Computed values

1. Al(N(CH3)2)* → Al* + N(CH3)2* on Al-terminated Al3Ta(110): rev-vdW-DF2 (remark: this method missed its lab check) E_TS − E_IS, with the adsorbed reactant as initial state 0.37 eV
2. O atom transfer from adsorbed CH3CO to the Al-terminated RuAl(100) surface, leaving CH3C*: optB88-vdW//rev-vdW-DF2 (remark: the same calculation in rev-vdW-DF2 missed its lab check) E_TS − E_IS, with the adsorbed reactant as initial state 0.56 eV
3. surface reaction cyclo[CH(SiI)CHCHCHCH](ads) → Cp(ads) + SiI(ads) on Si-terminated hexagonal MoSi2(10-11): optB88-vdW//rev-vdW-DF2 (remark: the same calculation in rev-vdW-DF2 missed its lab check; the surface itself rearranges) E_TS − E_IS, with the adsorbed reactant as initial state 0.88 eV
4. HCOO* → HCO* + O* on Co(0001): r²SCAN+rVV10//rev-vdW-DF2 (remark: the same calculation in rev-vdW-DF2 missed its lab check) E_TS − E_IS, with the adsorbed reactant as initial state 0.85 eV
5. reaction Si2* → 2 Si* on Si-terminated CoSi2(111): rev-vdW-DF2 (remark: this method missed its lab check) E_TS − E_IS, with the adsorbed reactant as initial state 0.23 eV
6. the reaction Al(CH3)I2* → AlI2* + CH3* on Al-terminated γ-TiAl(110): RPBE//rev-vdW-DF2 E_TS − E_IS, with the adsorbed reactant as initial state 0.30 eV, apparent activation energy relative to the gas-phase reactant -0.70 eV
7. SiClF* → SiCl* + F* step on the Ni-terminated δ-Ni2Si(100) slab (axes b < a < c): RPBE//rev-vdW-DF2 E_TS − E_IS, with the adsorbed reactant as initial state 1.00 eV
8. decomposition SiClI2* → SiI2* + Cl* over Si-terminated IrSi(011), indexed with b < a < c: RPBE//rev-vdW-DF2 (remark: the saddle has no imaginary mode on a rigid slab) E_TS − E_IS, with the adsorbed reactant as initial state 0.20 eV